Simulation summary

- rutile SnO₂ [#136], calcium replacing tin, charge +1, spin 3/2, about Cs symmetry, nucleus: Sn with 6 O at 1.99 to 2.15 Å, 2.15 Å from the atom with the most spin: HSE06 (remark: the ground state is unsure; the isotropic part lacks core polarization) A(¹¹⁹Sn) principal value (smallest in magnitude) 41.5 MHz, intermediate-magnitude principal component of the tin-119 hyperfine interaction 43.0 MHz, largest-magnitude principal value of the ¹¹⁹Sn hyperfine tensor 46.9 MHz